Calculations on a pair of neutral Li and Ru atoms in vacuum (lowest potential curve found, separated-atom asymptote set to zero) with scalar-relativistic CCSD(T) (remark: not checked against measurements) yield an interaction energy (0.1 Å apart) of 8970.6 eV, an interaction energy (0.125 Å apart) of 6181.4 eV, an interaction energy (0.15 Å apart) of 4471.8 eV, an interaction energy (0.2 Å apart) of 2618.2 eV, an interaction energy (0.25 Å apart) of 1700.8 eV and an interaction energy (0.3 Å apart) of 1159.0 eV.
With r²SCAN, we obtain for a C–O defect pair (C(N)–O(i)) in beta-N4Si3 (charge-state-specific ground-state geometry) (remark: the supercell may bias an open shell's anisotropy; not checked against measurements) a lowest principal value of the elastic dipole (positive if it expands the crystal) (charge 0) of 4.9 eV, a middle principal value of the elastic dipole (positive if it expands the crystal) (charge 0) of 7.2 eV and a highest principal value of the elastic dipole (positive if it expands the crystal) (charge 0) of 11.5 eV.
With r2SCAN-D4//ωB97X-D3(BJ), we obtain for the dissociative (e,2e) ionization of gas-phase Ag(PF3) to Ag⁺ and neutral PF3 (remark: not checked against measurements) a thermochemical threshold energy at 0 K of 8.04 eV.
Calculations on the gas-phase dissociative ionization e⁻ + SbH2(NMe2) → SbH2⁺ + NMe2 + 2 e⁻ with r2SCAN-D4//ωB97X-D3(BJ) (remark: not checked against measurements) yield a thermochemical threshold energy at 0 K of 10.67 eV.
Calculations on CH2NCHC(ads) → CHNCHC(ads) + H(ads) on CoSi(100) with mixed Co/Si termination with harmonic transition-state theory on RPBE//rev-vdW-DF2 yield a log10 of the forward rate constant in s⁻¹ (200 °C) of 7.7, a log10 of the forward rate constant in s⁻¹ (300 °C) of 8.7, a log10 of the forward rate constant in s⁻¹ (400 °C) of 9.5 and a log10 of the backward rate constant in s⁻¹ (300 °C, per site at unit coverages) of 10.3.
Calculations on an O atom (bonded to 4 In at 2.09 to 2.26 Å) in amorphous indium zinc oxide with an atomic In:Zn ratio of 1:1 (pristine, quenched model 4) with r2SCAN with semicore states (remark: such values missed their lab check; a learned potential made the glass) yield a quadrupole coupling C_Q of ¹⁷O of -3.10 MHz.
Calculations on the reaction O-H* + Ge2H6 → O-GeH2(GeH3)* + H2 on methylated amorphous SiO2 (a model of SiOCH), with 2.8 Si-CH3 and 1.4 OH per nm² (1.45 nm² cell, gas at 10 Pa) with transition-state theory on r2SCAN+rVV10 (remark: this method missed its lab check on sticking probabilities; one patch of a glass that a learned potential made; the slab may have a lower form) yield a Arrhenius activation energy of the reaction from the adsorbed state (250 °C) of 1.84 eV, a log10 of the prefactor of the reaction from the adsorbed state in s⁻¹ (250 °C) of 11.8, a log10 of the rate constant of the reaction from the adsorbed state in s⁻¹ (250 °C) of -5.9, a log10 of the reverse rate constant in s⁻¹ (250 °C) of -8.1 and a log10 of the reaction probability per collision (250 °C) of -18.6.
With CCSD(T)//ωB97X-D3(BJ), we obtain for the gas-phase dissociative ionization e⁻ + SeH(NHMe) → SeH⁺ + NHMe + 2 e⁻ (remark: not checked against measurements) a thermochemical threshold energy at 0 K of 11.95 eV.
With B3LYP-D4/C-PCM, we obtain for the second intermediate in the aqueous cleavage of the Si-O bond of Si(OH)2F-OSiH3 (a cluster model of SiO2) by H2O2 (keeping its O-O bond) (3 further explicit waters, etchant at 1 mol/L, associative path; at this point: adduct) a Si-O distance (bond to the leaving group) of 1.881 Å.
With r2SCAN-D4/SMD//B3LYP-D4, we obtain for Ge-Ge scission by OH⁻(aq) (Ge model cluster: GeF3-GeH3) (with 3 extra explicit water molecules and 1 M etchant, via an associative route) (remark: this method missed its lab check; ωB97M-V's barriers for Ge and SiGe are far above those from measured etch rates) a Gibbs energy barrier at 25 °C (largest rise from the reactants or any minimum reached first) of 125.2 kJ/mol and a log10 of the Eyring rate per bond in s⁻¹ (25 °C, 1 mol/L of etchant) of -9.1.
Calculations on the surface step CH3CH2C(O)CHCCHC* + O* → CH3CHC(O)CHCCHC* + OH* on the (0001) face of ruthenium with optB88-vdW//rev-vdW-DF2 (remark: not checked against measurements) yield a reaction energy (each species adsorbed separately) of 0.54 eV.
With ωB97M-V//ωB97X-D3(BJ), we obtain for gaseous AuMe3 (name: trimethylgold) a C 2p share of the orbital emptied by vertical ionization of 86 %, a C 2s share of the orbital emptied by vertical ionization of 7 % and a root-mean-square radius of the orbital emptied by vertical ionization of 2.2 Å.
Calculations on the aqueous cleavage of the Si-N bond of Si(OH)3-NHBH2 (a cluster model of SiBN) by HF2⁻ (3 further explicit waters, etchant at 1 mol/L, associative path) with r2SCAN-D4/SMD//B3LYP-D4 (remark: this method missed its lab check) yield a Gibbs energy of the reactant complex relative to the separated reactants (25 °C) of -0.9 kJ/mol, a Gibbs energy of the first transition state relative to the separated reactants (Si-F forms, 25 °C) of 55.3 kJ/mol, a Gibbs energy of the first intermediate relative to the separated reactants (adduct, 25 °C) of 23.9 kJ/mol, a Gibbs energy of the second intermediate relative to the separated reactants (adduct, 25 °C) of 62.5 kJ/mol, a Gibbs energy of the third transition state relative to the separated reactants (Si-N breaks, 25 °C) of 64.7 kJ/mol and a Gibbs energy of the product complex relative to the separated reactants (25 °C) of -54.7 kJ/mol.
With r²SCAN, we obtain for the beta-Sn [010](201) STGB (remark: r2SCAN puts another bulk phase lower; a lower structure may exist; may depend on the cell's size; the boundary is a wide layer) a radius of the largest interstitial hole, to the nearest nucleus of 2.62 Å.
Calculations on the gas-phase dissociative electron attachment e⁻ + BHMe2 → BHMe⁻ + CH3 with B2GP-PLYP-D3(BJ)//ωB97X-D3(BJ) (remark: not checked against measurements) yield a thermochemical threshold energy at 0 K of 4.48 eV.
Calculations on the 180° domain wall on (100) in polar orthorhombic (Pca21) ZrO2 (with the tetragonal pattern kept and the polar layers shifted by half a cell, strained across the polar axis by 0% along a and +1.5% along b) with GGA-PBEsol (remark: not checked against measurements; the wall didn't survive in r2SCAN+rVV10) yield a wall energy of 326.1 mJ/m² and a barrier for the whole wall to move one step (with oxygen staying in its cation tetrahedron) of 8.7 mJ/m².
With transition-state theory on PBE0-D3(BJ), we obtain for the gas-phase reaction SiF3(OtBu) → SiF3(OH) + Me2C=CH2 (remark: not checked against measurements) a log10 of the high-pressure rate constant in s⁻¹ (200 °C) of -7.6, a log10 of the high-pressure rate constant in s⁻¹ (300 °C) of -3.8 and a log10 of the high-pressure rate constant in s⁻¹ (400 °C) of -1.1.
Calculations on one H2 molecule in a-Ga2O3 (lowest-energy interstitial site of one cell, centre 2.66 Å from the nearest pristine host atom, shortest contact with the host H···O 2.35 Å, static configuration) with r2SCAN+rVV10 (remark: a learned potential made the glass; for the intact gas, which may also react with the glass) yield a harmonic wavenumber of the guest with the glass held still (highest mode) of 4260 cm-1, a harmonic wavenumber of the guest with the glass held still (2nd highest mode) of 490 cm-1, a harmonic wavenumber of the guest with the glass held still (3rd highest mode) of 400 cm-1, a harmonic wavenumber of the guest with the glass held still (4th highest mode) of 350 cm-1, a harmonic wavenumber of the guest with the glass held still (5th highest mode) of 310 cm-1 and a harmonic wavenumber of the guest with the glass held still (6th highest mode) of 230 cm-1.
Calculations on an O atom (bonded to 2 In and 1 Ga; 3.56 Å from the defect) at interstitial H (charge +1; as a hydroxyl; nearest metals In at 2.6 Å, In at 2.8 Å, In at 2.8 Å, In at 3.0 Å and Ga at 3.1 Å) in amorphous mixed oxide of indium, gallium and zinc in the atomic proportions 2:1:1 with HSE06 on r2SCAN geometries (remark: such values missed their lab check; a learned potential made the glass) yield a quadrupole coupling C_Q of ¹⁷O of -4.61 MHz.
With HSE06 + one-dimensional multiphonon theory, we obtain for N in an interstitial position (N(i)) in 4H-CSi in P6_3mc (N↑ − N↓ equivalent to 1 μB at q = 0 and 0 μB at q = -1, higher-lying local minimum at q = -1) (remark: such values missed their lab check badly, and real capture can be far faster) a direct multiphonon capture cross-section at 300 K (electron capture at charge 0) of 1.6e-14 cm², a direct multiphonon capture cross-section at 150 K (electron capture at charge 0) of 2.2e-14 cm², a direct multiphonon capture cross-section at 450 K (electron capture at charge 0) of 1.3e-14 cm², a direct multiphonon capture coefficient at 300 K (electron capture at charge 0) of 3.1e-07 cm³/s and an activation energy of the capture cross-section near 300 K (electron capture at charge 0) of -0.01 eV.
Calculations on dissociative ionization of gaseous CF2Br into CFBr + F⁺ + 2 e⁻ by electron impact with PBE0-D3(BJ)//ωB97X-D3(BJ) (remark: not checked against measurements) yield a thermochemical threshold energy at 0 K of 21.64 eV.
Calculations on a 4-layer stack of InSe in AbbA BccB CaaC AccA stacking (stacking listed bottom to top, anions in uppercase) with r2SCAN+rVV10 yield a spacing between the facing atomic planes of layers 1 and 2 (from the bottom) of 3.120 Å, a spacing between the facing atomic planes of layers 2 and 3 (from the bottom) of 3.114 Å and a spacing between the facing atomic planes of layers 3 and 4 (from the bottom) of 3.166 Å.
Calculations on the gas-phase dissociation ZrBr3⁺ → ZrBr2⁺ + Br with ωB97M-V//ωB97X-D3(BJ) (remark: not checked against measurements) yield a dissociation energy at 0 K of 3.88 eV.
Calculations on the surface reaction MoCl5* + SiI3* ⟶ MoCl4* + SiClI3* on the Si-terminated tetragonal MoSi2(112) slab with harmonic transition-state theory on rev-vdW-DF2 (remark: this method missed its lab check on barriers; an adsorbate has partly split; close to its periodic image, so may depend on the cell's size; a much lower path may exist; only an estimate, as no saddle converged; further bonds break past the saddle) yield a log10 of the backward rate constant in s⁻¹ (300 °C, per site at unit coverages) of -1.6.
Calculations on the dissociation step *MoO2(C2H4)F → *MoO2F + *C2H4 on the (110) facet of Mo with rev-vdW-DF2 yield a Mo-C distance in the transition state (breaking bond) of 3.31 Å, a magnitude of the transition state's imaginary frequency (rigid slab) of 65 cm-1, a net Bader charge on the adsorbate in the transition state of -2.29 e and a zero-point correction to the forward barrier of -0.01 eV.
Calculations on TiO2:La,F (rutile, 1 La_Ti + 1 F_O in 16 f.u.) (most stable configuration found, fully relaxed cell, monoclinic Cm, parent rutile axes with a ≤ b, monodomain, constant strain, T = 0 K) with r2SCAN+rVV10 with PBEsol's Born charges and ε∞ (remark: this method missed its lab check; the rutile cell is partly reconstructed; the rutile cell can't hold a distortion that may lower it; the cell is polar, so this may be a frozen ferroelectric's response; undoped rutile TiO2 comes out much too soft) yield a permittivity between fields of ±1 MV/cm (along b) of 104, a polarization induced by 1 MV/cm (along b, in the stiffer sense) of 9.12 μC/cm², an energy density stored at 1 MV/cm (along b, in the stiffer sense) of 4.02 J/cm³, a polarization induced by 1 MV/cm (along b, in the softer sense) of 9.18 μC/cm² and an energy density stored at 1 MV/cm (along b, in the softer sense) of 4.07 J/cm³.
Calculations on hydroxylated anatase TiO2(001), with 4.7 terminal OH per nm², after replacing 0.8 OH per nm² by Br (1.28 nm² cell) with rev-vdW-DF2//r2SCAN+rVV10 (remark: a rebuilt layer, which a real surface needn't reach) yield a shift of the vacuum level from the unmodified surface (against the potential deep in the slab) of 0.30 eV.
Calculations on an isolated pair of neutral Sc and Tl atoms (lowest electronic state found) with scalar-relativistic r2SCAN yield a highest occupied orbital energy (0.7 Å apart) of -3.85 eV, a highest occupied orbital energy (0.8 Å apart) of -2.97 eV, a highest occupied orbital energy (0.9 Å apart) of -2.31 eV, a highest occupied orbital energy (1 Å apart) of -3.56 eV, a highest occupied orbital energy (1.1 Å apart) of -3.50 eV and a highest occupied orbital energy (1.2 Å apart) of -3.24 eV.
Calculations on Sc-substituted wurtzite AlN (33.3% of all cation sites) with neighboring c-plane cation layers filled one by one (fully relaxed Al32Sc16N48 supercell) with DFT-LDA yield a lattice constant a of 3.210 Å and a lattice constant c of 5.083 Å.
With ωB97M-V//ωB97X-D3(BJ), we obtain for the dissociative (e,2e) ionization of gas-phase Ge(NH2) to Ge⁺ and neutral NH2 (remark: not checked against measurements) a thermochemical threshold energy at 0 K of 11.28 eV.
With scalar-relativistic PBE0, we obtain for an isolated pair of neutral Ni and Se atoms (lowest electronic state found, spin-unrestricted) (remark: unlike r2SCAN's) a net number of unpaired spins (0.5 Å apart) of 2.
Calculations on the gas-phase reaction Ta(NEt)(OH)3 → Ta(NEt)(OH)2 + OH with CCSD(T)//PBE0-D3(BJ) (remark: not checked against measurements) yield a bond dissociation enthalpy at 298 K of 521.7 kJ/mol.